formula & symmetry & system & theory & IP [eV] \\
\hline
Zn2Ni11O13 & Immm & (011) surface, ending in half a plane of Ni over O, Ni, O, Zn, O, Ni, O, Ni, O, Ni, O and Ni, from the bulk band edges & r2SCAN+U & 5.3 \\